{"compound": "gas-phase reaction Hf(CH3O)3Cp + cyclo[NHSiH2NHSiH2] → Hf(NHSiH2NHSiH2OCH3)(CH3O)2Cp", "system": "second reactant: a molecular model of a silazane ring of two Si; surface modeled: silicon nitride", "method": "ωB97X-D3(BJ)", "remark": "the new group bends back onto the metal, which a surface may not allow", "net atomic charge of Hf in the product from Hirshfeld population analysis [e]": 0.68, "partial charge on the reaction-site silicon of the product (Hirshfeld) [e]": 0.41}